Computed values

Ta2WMo (P4/mmm, tetragonal) / PET-OMAD-S (machine-learned potential) / lowest optical phonon at the zone centre (negative if imaginary): 102.6 cm⁻¹
InAl3P3Sb (Amm2, orthorhombic), on the lattice of GaAl3P3Sb / r2SCAN meta-GGA / lowest optical phonon at the zone centre (negative if imaginary): 10.86 cm⁻¹
BaSn2S3 (C2/c, monoclinic) / DFT (PBEsol) / lowest optical phonon at the zone centre (negative if imaginary): 33.03 cm⁻¹ / mean electronic relative permittivity: 7.527 / mean lattice thermal conductivity at 300 K: 1.067 W/(m K) / mean lattice thermal conductivity at 300 K with a single isotope of each element: 1.072 W/(m K) / long-wavelength refractive index (mean over directions): 2.743
Cs4Au2SbAs (Amm2, orthorhombic) / DFT (PBEsol) / lowest optical phonon at the zone centre (negative if imaginary): 29.55 cm⁻¹
Ti2Ge2O7 (C2/m), on the lattice of Ti2Si2O7 / r2SCAN meta-GGA (remark: doubtful: it relaxed to a cell whose proportions differ from the given one's by over 8%) / lowest optical phonon at the zone centre (negative if imaginary): -168.5 cm⁻¹
Hf2WS3Te3 (P3m1, trigonal) / r²SCAN+rVV10 / lowest optical phonon at the zone centre (negative if imaginary): 19.02 cm⁻¹
rock-salt indium monoselenide, +3% uniaxial strain along [001] / DFT-LDA / lowest optical phonon at the zone centre (negative if imaginary): 58.58 cm⁻¹
Nb6VAl (Pm-3) / PET-MAD-S 1.6 (machine-learned potential) / lowest optical phonon at the zone centre (negative if imaginary): 104.4 cm⁻¹
Ba3SrHf4O12 (Amm2) / DFT (PBEsol) / lowest optical phonon at the zone centre (negative if imaginary): 27.87 cm⁻¹ / mean electronic relative permittivity: 4.698 / long-wavelength refractive index (mean over directions): 2.167
Mg3ZnSeTe3 (Pm, monoclinic) / DFT (PBEsol) / lowest optical phonon at the zone centre (negative if imaginary): 36.98 cm⁻¹
Cd2ScGe (P4/mmm, tetragonal) / DFT-LDA / lowest optical phonon at the zone centre (negative if imaginary): 75.75 cm⁻¹
Ge7C (Amm2, orthorhombic), +1.6% biaxial strain in the (001) plane, other dimensions held / r2SCAN meta-GGA / lowest optical phonon at the zone centre (negative if imaginary): 64.71 cm⁻¹
ZnMg2 (I4/mcm, tetragonal) / DFT (PBEsol) / lowest optical phonon at the zone centre (negative if imaginary): 114.1 cm⁻¹
C49-titanium disilicide, +2% biaxial strain in the (100) plane, other dimensions held / DFT (PBEsol) / lowest optical phonon at the zone centre (negative if imaginary): 189.3 cm⁻¹
Ba2Ga2O5 (C2/m, monoclinic) / r2SCAN meta-GGA / lowest optical phonon at the zone centre (negative if imaginary): 72.08 cm⁻¹ / mean lattice thermal conductivity at 300 K: 2.915 W/(m K) / mean lattice thermal conductivity at 300 K with a single isotope of each element: 2.919 W/(m K)
MoSi2-type Au2Al / MACE-MPA-0 (machine-learned potential) / lowest optical phonon at the zone centre (negative if imaginary): 84.42 cm⁻¹